DFT (r2SCAN) run on fluorite calcium fluoride, tantalum interstitial migration, path: the lowest for long-range travel, charge +2 (remark: the supercell may bias an open shell's anisotropy; not checked against measurements) finished: lowest slope of migration energy vs. tensile biaxial strain in the (001) plane among hop orientations = -145 meV/%, dE_m/dε for in-plane biaxial strain, (001) plane (ε > 0 in tension, max. over orientations) = -33 meV/%, lowest (signed) strain coefficient of the migration energy among orientations, under uniaxial tension along [110] = -72 meV/%, upper limit over orientations of the slope of hopping barrier versus tensile strain, uniaxial loading along [110] = 32 meV/%
DFT (PBEsol) run on rhombohedral LAO (No. 167), silver interstitial migration, path: the lowest for long-range travel, charge +2 (remark: rough, as the host's stress is far from linear; the supercell may bias an open shell's anisotropy; depends on the cell's size; not checked against measurements) finished: rate of change of the diffusion barrier with equibiaxial tensile strain in the (001) plane = -69 meV/%, lowest (signed) strain coefficient of the migration energy among orientations, under uniaxial tension along [100] = -107 meV/%, upper limit over orientations of the slope of hopping barrier versus tensile strain, uniaxial loading along [100] = 105 meV/%
DFT (PBEsol) run on cubic scandia, manganese interstitial migration, path: the lowest for long-range travel, charge +3 (remark: a rival form or path lies close; the supercell may bias an open shell's anisotropy; not checked against measurements) finished: lowest slope of migration energy vs. tensile biaxial strain in the (001) plane among hop orientations = -226 meV/%, dE_m/dε for in-plane biaxial strain, (001) plane (ε > 0 in tension, max. over orientations) = 49 meV/%, lowest (signed) strain coefficient of the migration energy among orientations, under uniaxial tension along [110] = -164 meV/%, upper limit over orientations of the slope of hopping barrier versus tensile strain, uniaxial loading along [110] = 54 meV/%